Cr<sub>3</sub>W<sub>5</sub> (Im-3m, No. 229) | HSE06 | volume 14.2 Å³ per atom
YPdGa<sub>6</sub> (P4/mmm, No. 123) | HSE06 | calculated band gap 0.00 eV
Re<sub>2</sub>S<sub>2</sub>SeTe (P3m1, No. 156) | rev-vdW-DF2 (remark: without LO-TO splitting) | highest zone-center phonon 382 cm⁻¹
Na<sub>2</sub>Rh (Fm-3m, No. 225), under 4 GPa pressure | CHGNet 0.3.0 (machine-learned potential) | volume 22.5 Å³ per atom
CuNb<sub>2</sub>S<sub>5</sub>O (P1, No. 1), ε_[010] = +4.5%, uniaxial | r2SCAN | volume 21.7 Å³ per atom
SnGe<sub>2</sub>S<sub>6</sub> (Fdd2, No. 43) | PBEsol | bulk modulus 9 GPa
LuNiCuZn (R3m) | r2SCAN | density of states within about 0.2 eV of the Fermi level 0.498 states/eV per atom | mean Fermi velocity 6.006 10⁵ m/s | Drude plasma energy (mean over directions) 6.045 eV | Drude plasma energy (in the basal plane) 6.709 eV | Drude plasma energy (along c) 4.430 eV | resistivity times mean free path, ρλ (mean over directions) 9.571 10⁻¹⁶ Ω m²
BiPO<sub>4</sub> (Cmcm, No. 63) | PBEsol+D3 | formation energy -2.03 eV per atom; vs experiment: BiPO4 (monoclinic, P21/c): formation enthalpy = -1173 kJ/mol
MoPt2-type WPt<sub>2</sub> | PBEsol | lattice constant a 2.763 Å | lattice constant b 3.934 Å | lattice constant c 8.263 Å | density 21.22 g/cm³ | mean distance to the nearest neighbour 2.718 Å
Fe<sub>3</sub>PbSb<sub>2</sub> (P-6m2, No. 187) | PBEsol | volume 18.1 Å³ per atom
SbTe<sub>2</sub>Se<sub>3</sub> (Pm, No. 6) | r2SCAN-L (remark: doubtful: the cell and its end members may not have kept one structure) | energy of mixing from SbTe5 and SbSe5 in the P2/m structure -38.77 meV/atom
Al<sub>6</sub>P<sub>3</sub>AsSb<sub>2</sub> (P3m1, No. 156) | optB86b-vdW (remark: doubtful: it includes the strain energy of another functional's geometry) | formation energy -0.39 eV per atom